Simulation summary

According to r2SCAN, a dilute Ge impurity in tetragonal WSi2 [I4/mmm] has a Si-site substitutional solution enthalpy of Ge of 0.35 eV, a ΔH_sol(Ge on Si site) at saturation of 0.35 eV and a misfit volume of substitutional germanium on the silicon sublattice of 2.5 Å^3.